First-principles data

Compound, Space group, Functional, Remark, Calculated energy difference ΔE (absorption onset minus band gap) [eV], Photon energy hν at the 10 per micron onset of direct absorption [eV], Absorption coefficient at 589 nm from direct transitions [per μm], Limiting efficiency of a 0.5-micrometre-thick solar cell based on the direct absorption spectrum [%]
Ba2PaSb3, C2/m, r2SCAN+rVV10 shifted to the HSE06 gap, -, 0.16, 1.25, 38, 27.1
monoclinic Ce2 Rb3 Sc1 Te6, C2/m, r2SCAN+rVV10 shifted to the HSE06 gap, -, 0.58, 3.85, 0.00, 3.8
usovite-type Ba2CaMnFe2F14, -, r2SCAN+U shifted to the HSE06 gap, -, 0.01, 2.75, 0.00, 4.5
monoclinic Cu2 Mn1 Se3 Sn1 Te1, Cm, r2SCAN+rVV10 shifted to the HSE06 gap, -, 0.03, 1.55, 21, 26.2
monoclinic Ag1 As1 Ge2 Se6, C2/c, r2SCAN+rVV10 shifted to the HSE06 gap, -, 0.20, 1.93, 18, 25.2
tetragonal Cs1 Ga9 Rb2, I-4m2, r2SCAN shifted to the HSE06 gap, -, 0.26, 0.85, 56, 11.9
C12H11NO3S2, P-1, r2SCAN+rVV10 shifted to the HSE06 gap, -, 0.10, 2.21, 7.6, 24.2
GeRuS, Pmn21, r2SCAN shifted to the HSE06 gap, -, 0.34, 2.07, 12, 21.1
monoclinic Ag1 O10 P2 V2, P21/c, r2SCAN+U shifted to the HSE06 gap, -, 0.04, 3.17, 1.2, 10.6
monoclinic Bi2 Dy1 Na3 Se6, C2/m, r2SCAN+rVV10 shifted to the HSE06 gap, 4f levels left out, 0.50, 2.97, 0.00, 5.7
orthorhombic Al1 Sc3 Se6, Cmc21, r2SCAN shifted to the HSE06 gap, -, 0.22, 2.78, 0.00, 14.4
monoclinic La2 Mn1 S6 Ti1, P21/c, r2SCAN shifted to the HSE06 gap, -, 0.16, 1.96, 18, 23.1
Li3DyEr2Te6, C2/m, r2SCAN+rVV10 shifted to the HSE06 gap, 4f levels left out, 1.29, 2.95, 0.00, 3.1
monoclinic Li2 O4 Pb1 Zn1, P2/m, r2SCAN shifted to the HSE06 gap, -, 0.79, 3.97, 0.00, 1.9
NbON, P1, r2SCAN shifted to the HSE06 gap, -, 0.17, 2.99, 0.00, 6.9
monoclinic Br3 N1 P2 Sr6, C2/m, r2SCAN+rVV10 shifted to the HSE06 gap, -, 0.17, 2.85, 0.00, 11.6